Simulation summary

Within CCSD(T)//ωB97X-D3(BJ), the electron-induced dipolar dissociation of gaseous CoOBr<sub>2</sub> into O⁻ and CoBr<sub>2</sub>⁺ (remark: not checked against measurements; some of this molecule's thresholds have a large triples correction; a ground state's spin is unsure) is found to have a thermochemical threshold energy at 0 K of 10.88 eV.

Within transition-state theory with Eckart tunneling on ωB97M-V//ωB97X-D3(BJ), the gas-phase protolysis Ru(C2H5)Cp(CO)2 + N2H4 → Ru(NH2NH)Cp(CO)2 + C2H6 (remark: this method missed its lab check on rates) is found to have a log10 of the rate constant in cm³ molecule⁻¹ s⁻¹ (100 °C, high-pressure limit) of -45.8, a log10 of the rate constant in cm³ molecule⁻¹ s⁻¹ (200 °C, high-pressure limit) of -39.5, a log10 of the rate constant in cm³ molecule⁻¹ s⁻¹ (300 °C, high-pressure limit) of -35.2 and a log10 of the rate constant in cm³ molecule⁻¹ s⁻¹ (400 °C, high-pressure limit) of -32.1.